Compound; System; Theory; Remark; Result
non-crystalline In–Ga–Zn oxide with [In]:[Ga]:[Zn] = 2:1:2; "H atom (neighbours Zn at 1.62 Å (which has 3 O), In at 2.04 Å (5 O), In at 2.29 Å (3 O); nearest O at 2.62 and 2.84 Å) at an O vacancy holding one H (charge -1; as H on metal; the missing O was bonded to 3 In and 1 Zn; nearest metals In at 1.8 Å, In at 2.2 Å, Zn at 2.2 Å, In at 2.3 Å and Zn at 3.7 Å)"; HSE06 on r2SCAN geometries; "such values missed their lab check, which had only other elements; a learned potential made the glass; it may ionize in a larger cell; metals trap two of the electrons, and in HSE06 such forms are almost never as stable as charge +1"; "²H quadrupole coupling constant C_Q 0.049 MHz; η (EFG) 0.74"
rhombohedral antimony telluride; Pt atom occupying a Sb lattice site; r2SCAN+rVV10 with HSE06 band edges; "an unsure finite-size correction; a lower state may be missing; this method missed its lab check on levels"; ZPL of the conduction-band-to-defect transition (initial charge state +1) 0.24 eV
W(110) (clean); "band of the bend of CH bonded to two C and W (the 6th highest in wavenumber of 7 such; one mode per cell) at the reacting site after the step aniline → NHPh* + H* (aniline dissociates at a bond to H), 1.1 nm² cell"; PBEsol; "such values missed their lab check in r2SCAN+rVV10; the product may have lower forms"; wave number (harmonic) 761 1/cm
interstitial O near the a-Al2O3/a-InGa3Zn2O8 interface; 2.4 Å into the amorphous Al2O3 from interface 1, bonded to 3 Al + 1 O at charge 0, bonded to 4 Al at charge -2; TASK; "one site in one model; the same calculation in HSE06 missed its lab check"; Et − Ev (0/-2), a-InGa3Zn2O8 1.33 eV